| compound | system | functional | remark | mean In 3d BE shift vs. defect-free bulk in the initial-state approximation (2 atoms 5.5 Å from the defect centre, lower-valued of 2 groups at this distance) [eV] | In 3d BE(defective) − BE(pristine), initial state only, single atom, higher-valued of 2 kinds of site at 5.5 Å from the defect centre [eV] | initial-state In 3d core-level binding energy shift relative to the pristine crystal for an atom 6.2 Å from the defect center [eV] | initial-state In 3d core-level binding energy shift relative to the pristine crystal for an atom 6.3 Å from the defect center [eV] |
|---|---|---|---|---|---|---|---|
| InP | complex formed by a Mg dopant on an In site and a Sn dopant on an In site (MgIn–SnIn), q = 0 | r²SCAN | such values missed their lab check, which had only other elements; one k-point can split like atoms by about 0.3 eV | -0.12 | 0.14 | -0.12 | 0.14 |